crystal & system & method & remark & ground-state Bader charge of Ni [e] & Ni Bader charge (core-hole state, incl. hole charge) [e] \\
\hline
bare NiAl(110) & surface Ni atom (bonded to H, 6 Al and 3 Ni, and to As of the adsorbate; level with the adsorbate-free surface's top heavy atom; one of 2 alike) beside reacted AsH3 (split into AsH (on Al and Ni) and 2 × H (on Ni)), coverage 1.08 per nm² & r²SCAN on r²SCAN+rVV10 geometries & other products may be lower & -1.13 & -0.49 \\
bare NiSi(010), in the setting Pnma, whose b is the shortest axis & surface Ni atom (bonded to 4 Si, and to S of the adsorbate; 0.2 Å above the adsorbate-free surface's top heavy atom) beside intact adsorbed EtSH, coverage 0.89 per nm² & r²SCAN on r²SCAN+rVV10 geometries & the thin slab distorts; the surface is metastable, as it has a lower form; at best metastable, as a reacted form is lower & -0.35 & 0.01 \\